Compound  Space group  Theory  Result  measured
Cu<sub>3</sub>NaTe<sub>2</sub>  C2/m  r2SCAN, of the electrons alone, at long wavelengths  birefringence δ 0.588  -
LaBO<sub>3</sub> (lanthanum orthoborate)  Pnma  r2SCAN, of the electrons alone, at long wavelengths  birefringence δ 0.102; index of refraction (n) 1.898  refractive index = 1.882 (at 589 nm, greatest principal value)
Mo<sub>3</sub>HgTe<sub>2</sub>Se<sub>4</sub>  P-6m2  r2SCAN, of the electrons alone, at long wavelengths  birefringence δ 1.310; index of refraction (n) 3.738  -
AuOCl (gold(III) oxide chloride)  P2<sub>1</sub>/c  r2SCAN, of the electrons alone  birefringence δ 0.451; index of refraction (n) 2.498  -
Ga<sub>2</sub>SrSiS<sub>6</sub>  P1  r2SCAN, of the electrons alone, at long wavelengths  birefringence δ 0.090; index of refraction (n) 2.281  -
Ba<sub>3</sub>HBr<sub>5</sub>  Amm2  r2SCAN, of the electrons alone, at long wavelengths  birefringence δ 0.028; index of refraction (n) 1.900  -
γ-cuprous bromide  -  r2SCAN, of the electrons alone  birefringence δ 0.000; index of refraction (n) 2.264  refractive index = 2.09 (at 656 nm)
LiGeSbTe<sub>3</sub>  P3m1  r2SCAN, of the electrons alone, at long wavelengths  birefringence δ 1.398; index of refraction (n) 4.930  -
TlICl  I4/mmm  r2SCAN, of the electrons alone, at long wavelengths  birefringence δ 0.751; index of refraction (n) 2.245  -
HgAsO3  P-31m  r2SCAN, of the electrons alone, at long wavelengths  birefringence δ 0.313; index of refraction (n) 2.040  -
K<sub>4</sub>Li<sub>3</sub>Be<sub>3</sub>BF<sub>16</sub>  P-43n  r2SCAN, of the electrons alone, at long wavelengths  birefringence δ 0.000; index of refraction (n) 1.314  -
Pt<sub>3</sub>K<sub>4</sub>  R-3m  r2SCAN, of the electrons alone, at long wavelengths  birefringence δ 1.441; index of refraction (n) 2.733  -
TlPd2S3  R-3m  r2SCAN, of the electrons alone, at long wavelengths  birefringence δ 0.516; index of refraction (n) 3.670  -
PdTl<sub>2</sub>Cl<sub>4</sub>  P4/mmm  r2SCAN, of the electrons alone, at long wavelengths  birefringence δ 0.083  -
ThPb<sub>2</sub>S<sub>4</sub>  I-42d  r2SCAN, of the electrons alone, at long wavelengths  birefringence δ 0.082; index of refraction (n) 3.246  -
PdBeLiBr<sub>5</sub>  C2/m  r2SCAN, of the electrons alone, at long wavelengths  birefringence δ 0.530; index of refraction (n) 2.069  -
AgLaBaBr<sub>6</sub>  P-6  r2SCAN, of the electrons alone  birefringence δ 0.028; index of refraction (n) 2.030  -
Al<sub>2</sub>TlRbTe<sub>4</sub>  I422  r2SCAN, of the electrons alone  birefringence δ 0.129; index of refraction (n) 2.718  -
Be(BF4)F  Cc  r2SCAN, of the electrons alone, at long wavelengths  birefringence δ 0.010; index of refraction (n) 1.346  -
K<sub>3</sub>Be<sub>4</sub>P<sub>5</sub>O<sub>18</sub>  P2<sub>1</sub>2<sub>1</sub>2  r2SCAN, of the electrons alone, at long wavelengths  birefringence δ 0.010; index of refraction (n) 1.493  -
PdPS (palladium phosphide sulfide)  Pbcn  r2SCAN, of the electrons alone, at long wavelengths  birefringence δ 0.974; index of refraction (n) 3.486  -
SrRa<sub>2</sub>Cl<sub>6</sub>  Immm  r2SCAN, of the electrons alone  birefringence δ 0.004; index of refraction (n) 1.665  -
La3LuSe6  Pnnm  r2SCAN, of the electrons alone, at long wavelengths  birefringence δ 0.056; index of refraction (n) 2.800  -
KNa2PO4  Pmn21  r2SCAN, of the electrons alone, at long wavelengths  birefringence δ 0.001; index of refraction (n) 1.507  -
double perovskite LuLiCs<sub>2</sub>Cl<sub>6</sub>  -  r2SCAN, of the electrons alone, at long wavelengths  birefringence δ 0.000; index of refraction (n) 1.700  -
KSbP<sub>2</sub>O<sub>8</sub>  R-3  r2SCAN, of the electrons alone, at long wavelengths  birefringence δ 0.015; index of refraction (n) 1.648  -
AlLiSiSe<sub>4</sub>  I222  r2SCAN, of the electrons alone, at long wavelengths  birefringence δ 0.266; index of refraction (n) 2.157  -
ZrNaHO<sub>2</sub>  P4mm  r2SCAN, of the electrons alone, at long wavelengths  birefringence δ 0.102; index of refraction (n) 2.041  -
Li<sub>2</sub>TiO<sub>3</sub> (lithium metatitanate)  Imm2  HSE06, of the electrons alone, at long wavelengths  birefringence δ 0.319; index of refraction (n) 2.056  -
Cs<sub>2</sub>GeSe<sub>4</sub>  C2/m  r2SCAN, of the electrons alone, at long wavelengths  birefringence δ 0.186; index of refraction (n) 2.064  -
BeLiKF<sub>4</sub>  R3  r2SCAN, of the electrons alone, at long wavelengths  birefringence δ 0.011; index of refraction (n) 1.323  -
LiAsF<sub>6</sub> (lithium hexafluoroarsenate(V))  Fm-3m  r2SCAN, of the electrons alone, at long wavelengths  birefringence δ 0.000; index of refraction (n) 1.367  -